Simulation summary

Q: What does r2SCAN+D3(BJ)-ATM give for the (010) surface of In3NP2 (space group Imm2) (11.9 Å film)?
A: The calculated smallest direct gap is 0.345 eV.

Q: What does N12 give for Hf₂Nb₂Ti₃C₇ (space group R3̄m, No. 166)?
A: The density of states within about 0.4 eV of the Fermi level is 0.231 states/eV per atom.

Q: What does DFT-r2SCAN give for Nb₉Ni₂Pt₁₆ (space group C2/m, No. 12) (middle dopant pair)?
A: The density of states within about 0.4 eV of the Fermi level is 0.560 states/eV per atom and the interaction energy of the pair (negative for attraction) is -0.052 eV.

Q: What does MS1 give for a neutral Bi-on-Zr antisite (4-fold site) in Zr6SnBi2 (space group P31m) (27-atom cell)?
A: The density of states within about 0.4 eV of the Fermi level is 0.643 states/eV per atom.